DFT results

At the r²SCAN level, a (1 1 2) slab of Sr5Ge3 [I4/mcm, #140] shows an adsorption energy of whole H2 in r2SCAN of -0.13 eV.

At the r2SCAN+U level, Y7InCr8Te8O48 [P-1, #2] shows a shear modulus of 80 GPa and a Young's modulus of 206 GPa.

At the r2SCAN+rVV10 level, RhSbSe [P2_13, #198] shows a magnetic moment of 0.00 μB per atom.

At the r²SCAN level, ZnBe26Se27 [F-43m, #216] shows a density of 4.29 g/cm³, an energy above competing phases of 4 meV/atom and a cohesive energy of 4.05 eV/atom.